Simulation summary

| compound | system | functional | remark | result |
|---|---|---|---|---|
| a Ge dangling bond (backed by two Ge and one O) near the interface of HfO2 on Ge(001) | 0.4 Å into the Ge from interface 2, the lower (001) face of Ge against HfO2, total charge -1, reaction: Ge-H + H in a bond of the channel → bare Ge + H2 | r²SCAN + transition-state theory with a kT/h prefactor | one path at one site in one model; the bonds that change differ from those named; may include a change elsewhere in the stack; an end point may not be fully relaxed; the path dips below its start; the reactants have a lower arrangement; not checked against measurements | log10 of the ZPE-corrected forward rate constant in s⁻¹ at 125 °C 7.0; log10 of the ZPE-corrected forward rate constant in s⁻¹ at 400 °C 9.7 |
| Sn(C6H5O7)(OH)2(H2O)⁻ (aq) | octahedral, singlet, ligand bound by 1 alcohol O and 2 carboxyl O, protonated at carboxyl O; ligand, in any protonation state: citrate | B3LYP-D4/C-PCM with no outer waters | - | highest harmonic frequency 3789 cm^-1 |